DFT results

According to rVV10, TiMo3S6Te2 (space group P3m1) has a DOS near EF (about ±0.4 eV) of 0.213 states/eV per atom, a Voigt–Reuss–Hill shear modulus of 26.82 GPa, a Young's modulus (Voigt–Reuss–Hill average) of 68.23 GPa, a stiffness matrix element C11 of 164.2 GPa, a stiffness matrix element C12 of 45.91 GPa and a stiffness matrix element C13 of 13.31 GPa.
At the HSE06 level, SbSe5 (space group P2/m) shows a DOS near EF (about ±0.4 eV) of 0.277 states/eV per atom and a highest zone-center phonon frequency of the computed cell of 256.1 cm-1.
At the HSE12+SOC level, ordered ZrNbAl0.75Ga0.25 (space group Amm2) shows a DOS near EF (about ±0.4 eV) of 0.612 states/eV per atom.
At the HISS level, In4SbN3 (space group P-43m) shows a DOS near EF (about ±0.4 eV) of 0.221 states/eV per atom.
At the r²SCAN+SOC level, Zn4Cu6VTa (space group I4/mmm) (at 20 GPa) shows a DOS near EF (about ±0.4 eV) of 0.428 states/eV per atom.
At the PBEsol level, GaCaBa (space group P-1) shows a DOS near EF (about ±0.4 eV) of 0.763 states/eV per atom.
At the LDA level, B1 CdO shows a DOS near EF (about ±0.4 eV) of 0.324 states/eV per atom and a highest zone-center phonon frequency of the computed cell of 432.6 cm-1.
According to r²SCAN, Ge9Sn5 (space group R3m) has a DOS near EF (about ±0.4 eV) of 0.053 states/eV per atom.
At the PBEsol level, WCr3Sb8 (space group P422) shows a DOS near EF (about ±0.4 eV) of 0.633 states/eV per atom, a spin polarization P close to the Fermi level of 23.33 % and a largest local spin magnetic moment μ_spin of 2.892 μB.
According to PBEsol, Ba2Br5 (space group Ibam) (-2.25% equibiaxial strain in (001)) has a DOS near EF (about ±0.4 eV) of 0.228 states/eV per atom, a strain energy of 6.184 meV atom⁻¹ and an average of the two in-plane principal stresses (tension taken as positive) of -1.473 GPa.
At the r²SCAN+D3(BJ) level, ordered Al0.25In0.75Te2 (space group C2/m) (cell parameters taken from AlIn3Se8) shows a DOS near EF (about ±0.4 eV) of 0.478 states/eV per atom.
According to r²SCAN, AlCuPd2 (space group Fmmm) has a DOS near EF (about ±0.4 eV) of 0.253 states/eV per atom.